Within r2SCAN+SOC, Zn2HgTe3 (I212121) is found to have a volume of 27.7 Å³/atom.
Ba2SrB2O6 (R-3m) was studied in DFT (r2SCAN), where its lowest optical phonon at the zone centre (negative if imaginary) equals 78.06 cm⁻¹, its mean lattice thermal conductivity at 300 K equals 1.564 W/(m K), its lattice thermal conductivity along the c axis at 300 K equals 1.668 W/(m K) and its mean lattice thermal conductivity at 300 K with a single isotope of each element equals 1.571 W/(m K).
Within hybrid DFT (HSE06), Sc2AuZnSi2 (P-6m2) (constrained to the La2AuZnSi2 lattice) is found to have a density of states within about 0.2 eV of the Fermi level of 0.462 states/eV per atom.
Within DFT-PBEsol, PtZnF4 (I-4) is found to have an electron effective mass of 1.88 m_e.